Computed values

AlGa$_{7}$As$_{8}$ (Cm, monoclinic), neutral antisite As on the Ga sublattice (site 3 of 7), 48 atoms per supercell
functional: DFT-LDA
computed energy gap between occupied and unoccupied states: 0.000 eV